Computed values

With rev-vdW-DF2, we obtain for the band of the bend of SiH bonded to two Cl and Si (the higher in wavenumber of 2 such; one mode per cell) at the reacting site after the step SiH2Cl2(g) → SiHCl2* + H* (at the two atoms of one dimer (bare Si and bare Si)) on bare silicon (001) surface with a 2×1 reconstruction (cell covering 2.4 square nanometres) (remark: not checked against measurements; the product may have lower forms) a per-cell infrared absorption intensity for light polarized normal to the surface of 0.1 km/mol.